Compound, Space group, Case, Method, Remark, Result
C8H18N2O4, C2/m, at 2 GPa, mTASK, doubtful, hole mass (harmonic mean over directions) 4.044 m_e
ZrIr2SiGe, I4mm, -, DFT-PBEsol, -, volume 15.9 Å³ per atom
Ga3AlP2As2, Fmm2, +1% biaxial strain in the (100) plane, PET-MAD-S 1.6+D3(BJ) (machine-learned potential), -, "energy relative to the unstrained cell 2.193 meV/atom; mean in-plane stress, positive in tension 1.601 GPa"
GeH8, I-4m2, at 1 GPa, DFT (LDA), -, mean electron mass 0.69 electron masses
Y2GaAl4Si, Amm2, -, hybrid DFT (HSE06), -, volume 19.0 Å³ per atom
La2Rh3Ag, R-3m, -, DFT (r2SCAN), -, energy of formation -0.56 eV per atom
MnNi2Ga3, P4/mmm, on the lattice of MnNi2Al3, DFT (r2SCAN), -, elastic constant C33 170.6 GPa; elastic constant C44 95.98 GPa; largest spin moment on one atom 3.332 μB; Poisson's ratio (Hill average) 0.342; longitudinal speed of sound in a polycrystal 5.008 km/s; transverse speed of sound in a polycrystal 2.451 km/s
Ti3C2Si MAX phase, -, +2.25% shear strain between [11-20] and [0001], CHGNet 0.3.0 (machine-learned potential), -, energy relative to the unstrained cell 1.393 meV/atom; shear stress 1.580 GPa
Sr3NbFe2S9, P-3m1, -, DFT-PBEsol, -, volume 20.0 Å³ per atom
BaSrLuFeO6, F-43m, -, DFT-PBEsol, -, net moment 0.30 μB per atom
CO2, P4_2/mnm, -, optPBE-vdW, -, mean electron mass 0.73 electron masses
Ti2ZrSe5Te, P3m1, +1.5% biaxial strain in the (0001) plane, hybrid DFT (HSE06), "doubtful: the average over energy may be far from the value at the Fermi level itself, and can even change the other way", density of states within about 0.2 eV of the Fermi level 0.148 states/eV per atom
TlPrS2, R-3m, -, DFT-PBEsol, -, net moment 0.50 μB per atom
UCuAs2, P4/nmm, +1% biaxial strain in the (001) plane, hybrid DFT (HSE06), "doubtful: differences from other cells or methods may come from unequal k-meshes, smearings or other settings", largest spin moment on one atom 2.015 μB
Zr2Mn, I4/mmm, -, hybrid DFT (HSE06), doubtful: it includes the strain energy of another functional's geometry, energy of formation 0.46 eV per atom
KSbF4, C2, -, DFT (r2SCAN), doubtful: two programs disagree under PBEsol, mean electron mass 1.52 electron masses